Computed values

cesium uranate (Cs$_2$UO$_4$) (I4/mmm, no. 139), gap: HSE06, wavelength: 589, thickness: 500 by PBE with spin-orbit coupling, by independent particles and with the shift to HSE06's gap, at 589 nm => refractive index at 589 nm, if that lies below the direct gap with spin-orbit coupling 1.99, birefringence at 589 nm, if that lies below the direct gap with spin-orbit coupling 0.008